Calculated properties

gaseous CBr3I (name: tribromoiodomethane) was studied in ωB97X-D3(BJ), where its Hirshfeld charge on the C atom equals -0.06 e, its Hirshfeld charge on each Br atom equals 0.01 e and its Hirshfeld charge on the I atom equals 0.04 e.
Within ωB97X-D3(BJ), gaseous CFBr2I (name: dibromofluoroiodomethane) is found to have a Hirshfeld charge on the C atom of 0.03 e, a Hirshfeld charge on the F atom of -0.07 e, a Hirshfeld charge on each Br atom of 0.00 e and a Hirshfeld charge on the I atom of 0.04 e.